Simulation summary

perovskite SrTaO2N [#140] by hybrid DFT (HSE06) → volume 12.9 Å³ per atom
V4AlGeC2 [#187] by DFT (r2SCAN) → resistivity at 300 K 17.9 μΩ cm
SrZn2 [#194] by DFT (r2SCAN) → density 5.44 g/cm³, energy above competing phases 48 meV/atom, cohesive energy 1.78 eV/atom, states at Fermi level 0.49 per eV per atom
LiLaS2 [#156] by r2SCAN+rVV10 → energy of formation -2.07 eV per atom